Simulation summary

- O-deficient site (V_O) with 2 H added, close to the a-Al2O3/a-InGaZnO4 interface, a-InGaZnO4 side of interface 1, d = 1.5 Å: DFT-HSE06 (remark: one site in one model; the passivant doesn't stay bonded at the defect) net spin moment (charge state +3) 1 μB, largest Hirshfeld spin of one atom, on Ga (charge state +3) 0.35 μB
- N vacancy close to the GaN(0001)/Al2O3 interface, 4.1 Å inside GaN from its Ga-polar (0001) interface with Al2O3 (interface 1), bonded to 4 Ga: DFT-HSE06 (remark: one site in one model) net spin moment (charge state -1) 0.00 μB, shortest distance across the vacancy, Ga-Ga (charge state -1) 2.65 Å
- interstitial H near the interface of amorphous Al2O3 on β-Ga2O3(-201), 0.0 Å into the β-Ga2O3 from interface 2, bonded to 1 O at charge +1, bonded to 1 Ga at charge -1: DFT-HSE06 (remark: one site in one model) net spin moment (charge state +1) 0.00 μB, length of the H atom's shortest bond, to O (charge state +1) 0.970 Å, intrinsic atomic orbital (IAO) charge of the H atom (charge state +1) 0.41 e
- an extra Zn atom in silicon-rich hydrogenated amorphous silicon nitride (SiN:H) with 13% H, charge +1, mean over cells' lowest sites: DFT-r2SCAN (remark: the glass is a bond-switching model) net spin moment 1 μB